DFT results

optB88-vdW gives Ti2Cu3 in I4/mmm (-1% equibiaxial strain in (001)) a density of states within about 0.2 eV of the Fermi level of 0.845 states/eV per atom, a spin polarisation near the Fermi level of -8.53 % and a largest spin moment on one atom of 0.305 μB.
LDA predicts that Tl2WBr6 in Fm-3m has a density of states within about 0.2 eV of the Fermi level of 1.066 states/eV per atom.
WC gives Ru3Te2 in R32 a density of states within about 0.2 eV of the Fermi level of 1.377 states/eV per atom.
HSE06 predicts that Ti2N2Se in P-3m1 has a density of states within about 0.2 eV of the Fermi level of 0.053 states/eV per atom, a shear modulus (Hill average) of 85.15 GPa, a Young's modulus (Hill average) of 219.4 GPa, an elastic constant C11 of 284.3 GPa, an elastic constant C12 of 137.7 GPa and an elastic constant C13 of 106.9 GPa.
LAK gives Mn2CoSn in F-43m (at 20 GPa) a density of states within about 0.2 eV of the Fermi level of 0.576 states/eV per atom, a mean Fermi velocity of 3.812 10⁵ m/s, a spin polarisation near the Fermi level of -48.13 % and a largest spin moment on one atom of 3.686 μB.
r²SCAN predicts that TiV5W2 in I4/mmm has a density of states within about 0.2 eV of the Fermi level of 1.460 states/eV per atom.
r²SCAN gives In3Al2N4As in Imm2 (+0.8% equibiaxial strain in (001)) a density of states within about 0.2 eV of the Fermi level of 0.080 states/eV per atom, an energy relative to the unstrained cell of 0.908 meV/atom and a mean in-plane stress, positive in tension of 1.215 GPa.
HSE06 predicts that NbIr2 in C2/m (constrained to the CrIr2 lattice) has a density of states within about 0.2 eV of the Fermi level of 0.614 states/eV per atom.
r²SCAN predicts that Ta4IrCu3 in Pmmm has a density of states within about 0.2 eV of the Fermi level of 0.736 states/eV per atom.
LDA gives B2 VRu in Pm-3m a density of states within about 0.2 eV of the Fermi level of 1.593 states/eV per atom and a mean Fermi velocity of 3.133 10⁵ m/s.
PBEsol+SOC gives NpSb in Fm-3m a density of states within about 0.2 eV of the Fermi level of 3.048 states/eV per atom, a largest spin moment on one atom of 3.350 μB and a largest orbital moment on one atom, in size of 4.062 μB. Experiment gives NpSb (Fm-3m) an ordered moment of 2.5 μB (for Np, 4.2 K).
WC gives CuNb in Pm-3m a density of states within about 0.2 eV of the Fermi level of 0.661 states/eV per atom and a mean Fermi velocity of 4.137 10⁵ m/s.
GGA-PBEsol gives PtPdSi2 in R3m a density of states within about 0.2 eV of the Fermi level of 0.469 states/eV per atom, a mean Fermi velocity of 4.411 10⁵ m/s and an energy relative to the Fm-3m structure of -19.37 meV/atom.
BLYP predicts that Y2AuZn in Fm-3m has a density of states within about 0.2 eV of the Fermi level of 0.738 states/eV per atom, a mean Fermi velocity of 4.102 10⁵ m/s, a shear modulus (Hill average) of 24.63 GPa, a Young's modulus (Hill average) of 65.99 GPa, an elastic constant C11 of 91.07 GPa and an elastic constant C12 of 57.20 GPa.
HSE06 gives Ta3Nb3Pt2 in Pmm2 a density of states within about 0.2 eV of the Fermi level of 0.832 states/eV per atom, a shear modulus (Hill average) of 105.1 GPa, a Young's modulus (Hill average) of 274.2 GPa, a Poisson's ratio (Hill average) of 0.305, a longitudinal speed of sound in a polycrystal of 5.051 km/s and a transverse speed of sound in a polycrystal of 2.677 km/s.
r²SCAN predicts that Cr3NiSi4 in R3 has a density of states within about 0.2 eV of the Fermi level of 0.673 states/eV per atom.